Simulation summary

1. HfTcSb (hafnium technetium antimonide) (F-43m, No. 216): r2SCAN meta-GGA V/N 21.2 Å³/atom
2. MgMn4Ge3 (magnesium manganese germanide) (P4/nmm, No. 129): r2SCAN meta-GGA ΔH_f -0.17 eV per atom
3. Fe2SBr2 (P-1, No. 2): r2SCAN+rVV10 ΔH_f -0.62 eV per atom
4. Nb2SeO6 (P-1, No. 2): r2SCAN+rVV10 ΔH_f -2.36 eV per atom
5. ScCaCCl (P63mc, No. 186): AFQMC on cohesion (against r2SCAN) cohesive energy correction ΔE_coh from AFQMC -0.16 eV per atom
6. BaCuO2 (barium copper oxide) (Pnma, No. 62): r2SCAN+U energy relative to the most stable decomposition products 26 meV per atom
7. Ti8Cu3Te (titanium copper telluride) (C2/m, No. 12): HSE06+D3 calculated bandgap energy 0.00 eV
8. Bi2Te2O7 (C2/m, No. 12): the RPA on formation and cohesion (on r2SCAN's orbitals) atomisation energy per atom within the random phase approximation (RPA) 3.62 eV per atom, formation energy E_f at the RPA level -1.20 eV per atom